First-principles data

Crystal & Symmetry & Method & Result \\
\hline
ZnCoSc & P$\bar{6}$2m & r2SCAN meta-GGA & formation energy from the elements -0.20 eV per atom \\
FeCuCl$_{5}$ & P$\bar{1}$ & r²SCAN+U+rVV10 & m$_{e}$* (DOS) 3.2 m₀; effective density of states for electrons at T = 300 K 1.4e+20 cm⁻³; energy separation to the next conduction band of the same spin 0.16 eV; m$_{h}$* 5.3 m₀; m$_{h}$* (DOS) 4.8 m₀; N$_{v}$ at 300 K 2.6e+20 cm⁻³ \\